Nb₂CSe₂ [R3̄m]; rVV10 (remark: without LO-TO splitting); ω_max(Γ): 538 cm-1
FrSnTe₃ [P1̄]; PBEsol (remark: doubtful: it relaxed to a cell whose proportions differ from the given one's by over 8%; without LO-TO splitting); ω_max(Γ): 195 cm-1
TaMoSe4 [Pmma]; rVV10 (remark: without LO-TO splitting); ω_max(Γ): 293 cm-1
In2GaTe3 [C2/m]; MACE-MPA-0 (machine-learned potential) (remark: without LO-TO splitting); ω_max(Γ): 112 cm-1
V₃CrSe₈ [R3̄m]; rVV10 (remark: without LO-TO splitting); ω_max(Γ): 314 cm-1
Sc4Ag2CuAl [R-3m]; PET-OMat-S (machine-learned potential) (remark: without LO-TO splitting); ω_max(Γ): 273 cm-1
Mg₃Pd₃Ga₂ [Cmcm]; MACE-MPA-0 (machine-learned potential) (remark: without LO-TO splitting); ω_max(Γ): 286 cm-1
Au₇Cu₂ [P6̄2m]; EAM (force field) (remark: without LO-TO splitting); ω_max(Γ): 200 cm-1
LiFeSn₂O₆ [C2/c]; PBEsol (remark: not the ground state; without LO-TO splitting); ω_max(Γ): 651 cm-1
PtNi2Cu3 [P3m1]; r2SCAN (remark: doubtful; without LO-TO splitting); ω_max(Γ): 276 cm-1
Pt2Pd3Cu [P4/mmm]; EAM (force field) (remark: without LO-TO splitting); ω_max(Γ): 222 cm-1
InGa₂As₂Sb [Cm]; PET-OMat-S (machine-learned potential) (remark: without LO-TO splitting); ω_max(Γ): 241 cm-1